First-principles data

RPBE on r2SCAN geometries run on Au at an Mo site in a-MoN, site average (remark: not checked against measurements; a learned potential made the glass) finished: site-substitution energy against elemental bulk Au and Mo = 2.99 eV
BEEF-vdW on rescaled rev-vdW-DF2 geometries run on Ga_Sc defect in the topmost plane of the Sc-terminated (010) surface of ScSi, axis convention c < a < b (remark: the same calculation in rev-vdW-DF2 missed its lab check on pure metals; run without spin, though it may be magnetic) finished: ΔE_sub (Ga from GaH3(g) − 3/2 H2(g), Sc to Sc(s)) = 0.42 eV
BEEF-vdW on rescaled rev-vdW-DF2 geometries run on Ag substituting for one Si atom at a depth of 2.8 Å in Si/Ti-terminated C54-TiSi2(131), axis convention a < b < c (remark: the same calculation in rev-vdW-DF2 missed its lab check on pure metals) finished: ΔE_sub (Ag from Ag(s), Si to Si(s)) = 2.29 eV, energy of the impurity at this site relative to the same kind of site 4.6 Å deep (negative means more stable here) = -0.19 eV
rev-vdW-DF2 run on Ir in place of one Si atom in the top plane of the Si-terminated tetragonal WSi2(112) surface, Ir relaxes off the site (remark: this method missed its lab check on pure metals; metastable, as the impurity lies over 1 eV lower away from the site) finished: ΔE_sub (Ir from Ir(s), Si to Si(s)) = 1.06 eV, energy of the impurity at this site relative to the same kind of site 4.4 Å deep (negative means more stable here) = -1.23 eV
RPBE on rescaled rev-vdW-DF2 geometries run on Rh in place of one Ir atom 4.6 Å below the stepped Ir(211) surface (remark: the same calculation in rev-vdW-DF2 missed its lab check on pure metals) finished: ΔE_sub (Rh from Rh(s), Ir to Ir(s)) = -0.07 eV
rev-vdW-DF2 run on Al/Ni-terminated NiAl(110) with one Al atom 2.1 Å below the surface replaced by Nb (remark: this method missed its lab check on pure metals) finished: ΔE_sub (Nb from Nb(s), Al to Al(s)) = 1.17 eV, energy of the impurity at this site relative to the same kind of site 4.2 Å deep (negative means more stable here) = -0.33 eV
r2SCAN run on V on Zr's site in amorphous ZrB2, mean over sites (remark: not checked against measurements; a learned potential made the glass) finished: site-substitution energy against elemental bulk V and Zr = 0.88 eV
r2SCAN run on Y at an Ta site in a-TaB2, site average (remark: not checked against measurements; a learned potential made the glass) finished: site-substitution energy against elemental bulk Y and Ta = 0.47 eV